Simulation summary

Q: What does DFT-r2SCAN give for an Si-site As substitution at the coincidence interface joining Pnma NiSi(010) to Ta-terminated WC-type TaN(0001) (solute in place of Si, 2.8 Å away from the interface plane, areal density one solute per 1.42 nm², 5:19 cell matching, rotation angle 7.4°, TaN in-plane strains of 3.5% and -3%) (remark: not checked against measurements; an idealized interface, with no sites tried inside the TaN)?
A: The energy change on moving the solute from a substitutional site in bulk NiSi to the segregation site is -0.25 eV.

Task: estimate the DFT-r2SCAN result for the P_Ni substitutional defect at the (111) twin boundary in MnP-type NiSi (solute concentration at the boundary of 1 atom/1.14 nm²) (remark: not checked against measurements).
Answer: E_seg,min (from a substitutional site in bulk NiSi, negative if bound) -1.47 eV